Computed values

PBEsol gives AgLi₂N (space group P4/mmm) an elastic constant C33 of 257.6 GPa, an elastic constant C44 of 15.29 GPa, a Poisson's ratio (Hill average) of 0.279, a longitudinal speed of sound in a polycrystal of 4.999 km/s, a transverse speed of sound in a polycrystal of 2.767 km/s and an elastic Debye temperature of 367.1 K.